First-principles data

[DFT (LDA)] LiAgSnSbAs (space group #25) (remark: doubtful: it includes the strain energy of another functional's geometry): energy of mixing from LiAgSnSb2 and LiAgSnAs2 in the P-4m2 structure = 9.340 meV/atom